First-principles data

HSE06 on r²SCAN geometries predicts that F interstitial at the perfect screw dislocation in C1 Si1 (F4̄3m) (Burgers vector 1/2⟨110⟩, line along ⟨110⟩, core structure: glide set, reconstructed with a double period, one defect per 12.3 Å of line) (remark: not checked against measurements) has a most stable charge state at the dislocation core with the Fermi level at mid-gap of 1 e, a ground-state charge of the defect in bulk material away from the dislocation, E_F at the middle of the band gap of 1 e and a Fermi level above the bulk VBM at which the defect in the bulk changes between charge states +1 and -1 of 1.15 eV.